* In5AlAs6 (space group P1), Pb substituting for In (site 2 of 5), 1 in 10: r2SCAN meta-GGA cell parameter a 4.290 Å, b-axis lattice constant 7.442 Å, c lattice constant 11.38 Å, ⟨d_NN⟩ (dopant site, 4-fold coordination) 2.761 Å, change in average atomic volume 2.115 %